## amorphous InGaZnO₄ with 6.9 OH groups/nm², C atom (in C6H17HfN2O; bonded to 2 H, N and C; C-N 1.46 Å, C-C 1.53 Å) of the adsorbed product of the step O-Hf(NEtMe)3* + H2O → O-Hf(NEtMe)2(OH)* + HNEtMe (earlier: Hf(NEtMe)4 binds at O-H and loses NEtMe as HNEtMe), adsorbate coverage of 0.86 per nm²
r²SCAN+rVV10 results
remark: one small patch, and a learned potential made the glass; the surface is metastable, as it has a lower form; the product may have lower forms
shortest bond length C-H: 1.09 Å
longest bond length C-H: 1.10 Å
height above the adsorbate-free surface's top heavy atom: 2.3 Å

## bare Al(111), C atom (in C5H7CuO2; bonded to 3 H and C; one of 2 alike) of the adsorbed product of the step Cu(acac)2 → Cu(acac)* + acac*, coverage 0.91 per nm²
r²SCAN+rVV10 results
remark: the product may have lower forms
shortest bond length C-H: 1.09 Å
longest bond length C-H: 1.10 Å
bond length C-C: 1.49 Å
height above the adsorbate-free surface's top heavy atom: 3.5 Å

## bare (0001) β-Si₃N₄, C atom (bonded to 2 H, N and C; one of 6 alike) of intact adsorbed Ta(NtBu)(NEt2)3, adsorbate coverage of 0.67 per nm²
r²SCAN+rVV10 results
remark: the surface is metastable, as it has a lower form
shortest bond length C-H: 1.08 Å
longest bond length C-H: 1.10 Å
bond length C-N: 1.48 Å
bond length C-C: 1.53 Å
height above the adsorbate-free surface's top heavy atom: 5.4 Å

## (101) surface of α-cristobalite SiO₂ with a single-silanol density of 4.9 nm⁻², C atom (in C2H5Cl3W; bonded to 2 H, C and W) of the adsorbed product of the step O-WCl4* + BEt3 → O-WEtCl3* + BEt2Cl (earlier: WCl5 binds at O-H and loses Cl as HCl), adsorbate coverage of 0.61 per nm²
r²SCAN+rVV10 results
remark: the product may have lower forms
shortest bond length C-H: 1.09 Å
longest bond length C-H: 1.10 Å
bond length C-C: 1.53 Å
bond length C-W: 2.09 Å
height above the adsorbate-free surface's top heavy atom: 2.6 Å

## adsorbate-free W (110) facet, C atom (bonded to 2 H, C and Zn) of intact adsorbed ZnEt2, adsorbate coverage of 0.88 per nm²
r²SCAN+rVV10 results
remark: at best metastable, as a reacted form is lower
shortest bond length C-H: 1.09 Å
longest bond length C-H: 1.10 Å
bond length C-C: 1.52 Å
bond length C-Zn: 1.98 Å
height above the adsorbate-free surface's top heavy atom: 3.6 Å

## TiN(111) slab capped by a complete layer of NH in place of the next N plane, C atom (in C6H18N3Ti; bonded to 2 H, N and C; one of 2 alike) of the adsorbed product of the step N-Ti(NEtMe)3* + NH3 → N-Ti(NH2)(NEtMe)2* + HNEtMe (earlier: Ti(NEtMe)4 binds at N-H and loses NEtMe as HNEtMe), adsorbate coverage of 1.08 per nm²
r²SCAN+rVV10 results
remark: an idealized termination; the product may have lower forms
shortest bond length C-H: 1.09 Å
longest bond length C-H: 1.10 Å
bond length C-N: 1.46 Å
bond length C-C: 1.53 Å
height above the adsorbate-free surface's top heavy atom: 3.7 Å

## clean (111) surface of Cu₂O, C atom (bonded to 3 H and C) of intact adsorbed EtOH, adsorbate coverage of 0.81 per nm²
r²SCAN+rVV10 results
remark: another termination may be more stable; the surface is metastable, as it has a lower form; includes a rearrangement of the slab
shortest bond length C-H: 1.09 Å
longest bond length C-H: 1.10 Å
bond length C-C: 1.50 Å
height above the adsorbate-free surface's top heavy atom: 2.3 Å

## amorphous HfO₂ with 6.7 OH groups/nm², C atom (in C12H33HfN4; bonded to 2 H, N and C; C-N 1.48 Å, C-C 1.51 Å) of reacted Hf(NEtMe)4 (turned into C12H33HfN4 (with H from the slab, on O)), adsorbate coverage of 0.42 per nm²
r²SCAN+rVV10 results
remark: one small patch, and a learned potential made the glass; other products may be lower
shortest bond length C-H: 1.09 Å
longest bond length C-H: 1.10 Å
height above the adsorbate-free surface's top heavy atom: 1.2 Å

## adsorbate-free Mo (110) facet, C atom (bonded to 2 H and C, and to 3 Mo of the surface; one of 2 alike) of intact adsorbed (2,4-dimethylpentadienyl)(ethylcyclopentadienyl)ruthenium, adsorbate coverage of 0.89 per nm²
r²SCAN+rVV10 results
remark: partly dissociated, with a bond stretched by over 18%
shortest bond length C-H: 1.11 Å
longest bond length C-H: 1.12 Å
bond length C-C: 1.50 Å
shortest bond length C-Mo (to the surface): 2.25 Å
longest bond length C-Mo (to the surface): 2.53 Å
height above the adsorbate-free surface's top heavy atom: 1.8 Å

## bare C54-phase TiSi₂(001), C atom (bonded to 3 H and N, and to Ti of the surface; one of 2 alike) of intact adsorbed Ta(NMe2)5, adsorbate coverage of 0.64 per nm²
r²SCAN+rVV10 results
remark: the thin slab distorts; the surface is metastable, as it has a lower form; at best metastable, as a reacted form is lower
shortest bond length C-H: 1.10 Å
longest bond length C-H: 1.12 Å
bond length C-N: 1.43 Å
bond length C-Ti (to the surface): 2.72 Å
height above the adsorbate-free surface's top heavy atom: 2.7 Å

## adsorbate-free Cu (110) facet, C atom (in C2H5; bonded to 3 H and C) of the adsorbed product of the step ZnEt2 → ZnEt* + Et*, adsorbate coverage of 0.93 per nm²
r²SCAN+rVV10 results
remark: the product may have lower forms
shortest bond length C-H: 1.09 Å
longest bond length C-H: 1.10 Å
bond length C-C: 1.53 Å
height above the adsorbate-free surface's top heavy atom: 2.6 Å

## Ru(0001), with a full layer of H in fcc hollows, C atom (in C16H40N4Ta, which has no bond to the surface; bonded to 2 H, N and C; one of 6 alike) of reacted Ta(NtBu)(NEt2)3 (turned into C16H40N4Ta (with H from the slab, with no bond to the surface)), coverage 0.63 per nm²
r²SCAN+rVV10 results
remark: other products may be lower
shortest bond length C-H: 1.09 Å
longest bond length C-H: 1.10 Å
bond length C-N: 1.46 Å
bond length C-C: 1.52 Å
height above the adsorbate-free surface's top heavy atom: 6.3 Å

## α-Al₂O₃ (0001) (hydroxylated, bridging OH: 15.3 nm⁻²), C atom (in a molecule with no bond to the surface; bonded to 2 H, O and C) of intact adsorbed SiMe3(OEt), adsorbate coverage of 0.73 per nm²
r²SCAN+rVV10 results
shortest bond length C-H: 1.09 Å
longest bond length C-H: 1.10 Å
bond length C-O: 1.43 Å
bond length C-C: 1.52 Å
height above the adsorbate-free surface's top heavy atom: 3.0 Å

## bare Ge(100), with buckled dimers (p(2×2)), C atom (in C8H24N4Ta; bonded to 3 H and N; one of 8 alike) of the adsorbed product of the step Ta(NMe2)5 → Ta(NMe2)4* + NMe2*, coverage 0.78 per nm²
r²SCAN+rVV10 results
remark: the product may have lower forms
shortest bond length C-H: 1.09 Å
longest bond length C-H: 1.10 Å
bond length C-N: 1.45 Å
height above the adsorbate-free surface's top heavy atom: 2.3 Å

## bare Ir(111), C atom (bonded to 3 H and C; one of 3 alike) of intact adsorbed tBuNH2, coverage 0.98 per nm²
r²SCAN+rVV10 results
shortest bond length C-H: 1.09 Å
longest bond length C-H: 1.10 Å
bond length C-C: 1.52 Å
height above the adsorbate-free surface's top heavy atom: 3.3 Å

## (1̄11)-oriented monoclinic ZrO₂ after surface hydroxylation (4.5 × 10¹⁴ OH/cm² in bridging sites), C atom (in C3H9NOZr; bonded to 3 H and N) of the adsorbed product of the step (O)2Zr(NEtMe)2* + H2O → (O)2Zr(NEtMe)(OH)* + HNEtMe (earlier: Zr(NEtMe)4 binds at O-H and loses NEtMe as HNEtMe, then the grafted group loses NEtMe as HNEtMe to another O-H), adsorbate coverage of 0.75 per nm²
r²SCAN+rVV10 results
remark: the product may have lower forms
shortest bond length C-H: 1.09 Å
longest bond length C-H: 1.10 Å
bond length C-N: 1.45 Å
height above the adsorbate-free surface's top heavy atom: 3.8 Å

## clean NiSi(010) slab (Miller indices referred to the Pnma cell with b shortest), C atom (bonded to 3 H and N; one of 4 alike) of intact adsorbed Hf(NEtMe)4, adsorbate coverage of 0.44 per nm²
r²SCAN+rVV10 results
remark: the thin slab distorts; the surface is metastable, as it has a lower form
shortest bond length C-H: 1.08 Å
longest bond length C-H: 1.10 Å
bond length C-N: 1.46 Å
height above the adsorbate-free surface's top heavy atom: 4.9 Å